{"formula": "MgMnAsO6", "sg": "P-31c, trigonal", "xc": "r2SCAN+U", "single-crystal elastic constant C11 [GPa]": 329, "single-crystal elastic constant C12 [GPa]": 135, "single-crystal elastic constant C13 [GPa]": 83.6, "single-crystal elastic constant C33 [GPa]": 172, "single-crystal elastic constant C44 [GPa]": 49.2, "single-crystal elastic constant C15 [GPa]": -9.0}
{"formula": "BaNiIn4", "sg": "Cmcm", "xc": "DFT-r2SCAN", "single-crystal elastic constant C11 [GPa]": 94.8, "single-crystal elastic constant C12 [GPa]": 29.2, "single-crystal elastic constant C13 [GPa]": 44.4, "single-crystal elastic constant C22 [GPa]": 80.4, "single-crystal elastic constant C23 [GPa]": 27.3, "single-crystal elastic constant C33 [GPa]": 85.4}
{"formula": "C13H15NO4", "sg": "P-1", "xc": "r2SCAN+rVV10", "single-crystal elastic constant C24 [GPa]": 1.5, "single-crystal elastic constant C25 [GPa]": 1.0, "single-crystal elastic constant C26 [GPa]": 4.0, "single-crystal elastic constant C34 [GPa]": -0.6, "single-crystal elastic constant C35 [GPa]": -4.2, "single-crystal elastic constant C36 [GPa]": 2.4}
{"formula": "BaYAgS3", "sg": "C2/m", "xc": "r2SCAN+rVV10", "single-crystal elastic constant C46 [GPa]": -2.7}
{"formula": "Hf3TaZn2", "sg": "P4/mmm, tetragonal", "xc": "DFT-r2SCAN", "single-crystal elastic constant C11 [GPa]": 155, "single-crystal elastic constant C12 [GPa]": 126, "single-crystal elastic constant C13 [GPa]": 117, "single-crystal elastic constant C33 [GPa]": 146, "single-crystal elastic constant C44 [GPa]": 96.2, "single-crystal elastic constant C66 [GPa]": 65.1}
{"formula": "Cr2CoRu", "sg": "Immm, orthorhombic", "xc": "DFT-r2SCAN", "single-crystal elastic constant C44 [GPa]": 64.3, "single-crystal elastic constant C55 [GPa]": 116, "single-crystal elastic constant C66 [GPa]": 126}
{"formula": "BaSn2F6", "sg": "C2/c, monoclinic", "xc": "DFT-r2SCAN", "single-crystal elastic constant C11 [GPa]": 31.2, "single-crystal elastic constant C12 [GPa]": 29.9, "single-crystal elastic constant C13 [GPa]": 16.7, "single-crystal elastic constant C22 [GPa]": 67.9, "single-crystal elastic constant C23 [GPa]": 19.7, "single-crystal elastic constant C33 [GPa]": 65.6}
{"formula": "dehydrated dioptase (CuSiO3)", "xc": "DFT-r2SCAN", "single-crystal elastic constant C15 [GPa]": 5.8}